Sc₂BC₂ (I4/mmm), (001) in-plane biaxial strain of +1.5%, no out-of-plane cell relaxation
functional: DFT-PBEsol
minimum optical phonon frequency ω_min at the Γ point (imaginary modes negative): 206.1 1/cm

ScTa5 (C2/m)
functional: MACE-MPA-0 (machine-learned potential)
minimum optical phonon frequency ω_min at the Γ point (imaginary modes negative): 58.74 1/cm

BaNi₂Sb₂ (I4/mmm)
functional: SevenNet-0 (machine-learned potential)
minimum optical phonon frequency ω_min at the Γ point (imaginary modes negative): -49.68 1/cm

RuAgF6 (P-31c)
functional: SevenNet-0 (machine-learned potential)
minimum optical phonon frequency ω_min at the Γ point (imaginary modes negative): 42.90 1/cm

CrPt₆Tl (P4/mmm)
functional: SevenNet-l3i5 (machine-learned potential)
minimum optical phonon frequency ω_min at the Γ point (imaginary modes negative): 55.58 1/cm

SrAg₆F₈ (R3̄)
functional: PET-MAD-S 1.6 (machine-learned potential)
minimum optical phonon frequency ω_min at the Γ point (imaginary modes negative): 46.41 1/cm

trigonal selenium, +1.5% uniaxial strain parallel to [112̄0]
functional: MACE-MPA-0+D3(BJ) (machine-learned potential)
minimum optical phonon frequency ω_min at the Γ point (imaginary modes negative): 83.31 1/cm

Sn₃ZnS₄ (R3̄m)
functional: PET-MAD-S 1.6 (machine-learned potential)
minimum optical phonon frequency ω_min at the Γ point (imaginary modes negative): -82.99 1/cm

Lu₂ScAlO₆ (C2/m), uniaxial [010] strain of +3%, laterally clamped
functional: DFT-PBEsol
minimum optical phonon frequency ω_min at the Γ point (imaginary modes negative): -52.66 1/cm
average high-frequency dielectric constant: 4.523
zero-frequency electronic refractive index (directional average): 2.127

C₃H₆CrN₂O₆ (P2₁/m)
functional: rVV10
minimum optical phonon frequency ω_min at the Γ point (imaginary modes negative): -31.01 1/cm

CdHg₂SSe₂ (Imm2)
functional: Stillinger-Weber (force field)
minimum optical phonon frequency ω_min at the Γ point (imaginary modes negative): 59.28 1/cm

Hf4MgC2As (P-6m2)
functional: PET-OMat-S (machine-learned potential)
minimum optical phonon frequency ω_min at the Γ point (imaginary modes negative): 53.53 1/cm

L12-ordered Cu₃Ag
functional: DFT-PBEsol
minimum optical phonon frequency ω_min at the Γ point (imaginary modes negative): 134.4 1/cm

CO2 (P42/mnm)
functional: DFT (LDA)
minimum optical phonon frequency ω_min at the Γ point (imaginary modes negative): 119.7 1/cm

In₃BP₃As (P3m1)
functional: MACE-MPA-0 (machine-learned potential)
minimum optical phonon frequency ω_min at the Γ point (imaginary modes negative): 34.18 1/cm

NbRh₅ (Cmmm)
functional: MACE-MPA-0 (machine-learned potential)
minimum optical phonon frequency ω_min at the Γ point (imaginary modes negative): 117.5 1/cm

Cd2NF (I41/amd)
functional: SevenNet-l3i5 (machine-learned potential)
minimum optical phonon frequency ω_min at the Γ point (imaginary modes negative): 29.33 1/cm

Ba2CdO3 (I4/mmm)
functional: SevenNet-l3i5 (machine-learned potential)
minimum optical phonon frequency ω_min at the Γ point (imaginary modes negative): -152.2 1/cm

Mn₂Pd₄InPb (R3̄m)
functional: MACE-MPA-0 (machine-learned potential)
minimum optical phonon frequency ω_min at the Γ point (imaginary modes negative): 48.12 1/cm

CoAlSi (Pnma)
functional: PET-OMat-S (machine-learned potential)
minimum optical phonon frequency ω_min at the Γ point (imaginary modes negative): 115.3 1/cm

Ag₅Al₆ (Immm)
functional: DFT-PBEsol
minimum optical phonon frequency ω_min at the Γ point (imaginary modes negative): 59.42 1/cm

CsScH2P2O8 (P21/c), +4.5% uniaxial strain along [100], other dimensions held
functional: DFT-r2SCAN
minimum optical phonon frequency ω_min at the Γ point (imaginary modes negative): 32.40 1/cm
average high-frequency dielectric constant: 2.672
zero-frequency electronic refractive index (directional average): 1.635

Cu₄Ga₄SeSTe₆ (Pm)
functional: PET-MAD-S 1.6 (machine-learned potential)
minimum optical phonon frequency ω_min at the Γ point (imaginary modes negative): -48.90 1/cm

Cr₄Zn₂CN (P3̄m1)
functional: DFT-PBEsol
minimum optical phonon frequency ω_min at the Γ point (imaginary modes negative): 89.06 1/cm